Calculated properties

crystal, case, theory, remark, result
"silanol-terminated SiO2(101) in the α-cristobalite structure, αOH = 4.9 OH/nm² (single silanols only)", "reaction O-Hf(C5H5)(NMe2)2* + NH3 → O-Hf(C5H5)(NH2)(NMe2)* + HNMe2 (co-reactant's ligand exchange; following O-H* + HfCp(NMe2)3 → O-Hf(C5H5)(NMe2)2* + HNMe2; the grafted Hf is bonded to one O of the surface), 1.63 nm² surface cell", ωB97M-V//r2SCAN+rVV10, r2SCAN+rVV10 missed its lab check on barriers; a higher saddle may lie on the way; a lower path may exist, activation energy from the adsorbed state 1.15 eV; transition-state energy relative to the separated reactants 0.48 eV
"Si(111), with one H on each top Si atom", "etch step (*Si)3Si• + SF4(g) → (*Si)3SiF + SF3(g) (the dangling bond taking F from SF4), 1.15 nm² cell", r2SCAN+rVV10, this method missed its lab check on barriers; semilocal DFT tends to lower or remove radicals' barriers, "activation energy from the adsorbed state 0.47 eV; transition-state energy relative to the separated reactants -0.12 eV; reverse activation barrier with respect to the adsorbed final state 1.85 eV; largest forward energy span between any two states of the reaction profile, including desorption 0.47 eV"